Calculations on Ga incorporated on the Al sublattice neighboring the H interstitial (Ga_Al–H_i) in wurtzite aluminum nitride (P63mc) (charge 0, spin 1/2, about Cs symmetry, nucleus: N with 4 Al at 1.88 to 1.93 Å and 1 H at 2.11 Å, 2.11 Å from the atom with the most spin) with DFT-HSE06 (remark: this charge is never the stable one) yield an isotropic hyperfine parameter A_iso of ¹⁴N of 12.9 MHz, an axial part b of the ¹⁴N hyperfine interaction (A∥ = a_iso + 2b) of 3.58 MHz, a ¹⁴N NQCC of 0.19 MHz, an asymmetry parameter of the electric-field-gradient (EFG) tensor of 0.07, a Voronoi spin population of the atom of 0.064 electrons and a l = 0 projected spin population in the atom's PAW sphere of 0.005 electrons. Calculations on B on the N site neighboring N on the B site (B_N–N_B) in h-boron nitride (at the measured lattice, charge +1, spin 1/2, about Cs symmetry, nucleus: N with 3 B at 1.44 to 1.50 Å, 2.65 Å from the atom with the most spin) with DD-PBE0 on HSE06 geometries yield an isotropic hyperfine parameter A_iso of ¹⁴N of 2.16 MHz, an axial part b of the ¹⁴N hyperfine interaction (A∥ = a_iso + 2b) of 2.50 MHz, a ¹⁴N NQCC of 0.26 MHz and a Voronoi spin population of the atom of 0.047 electrons. Calculations on Rh incorporated on the Ga sublattice (Rh_Ga) in hexagonal gallium nitride (charge 0, spin 1, about C3v symmetry, nucleus: N with 4 Ga at 1.94 to 1.95 Å, 4.93 Å from the atom with the most spin, mean of 6 alike) with DD-PBE0 on HSE06 geometries yield an isotropic hyperfine parameter A_iso of ¹⁴N of 1.96 MHz, an axial part b of the ¹⁴N hyperfine interaction (A∥ = a_iso + 2b) of 0.33 MHz, a ¹⁴N NQCC of -0.19 MHz and a Voronoi spin population of the atom of 0.012 electrons.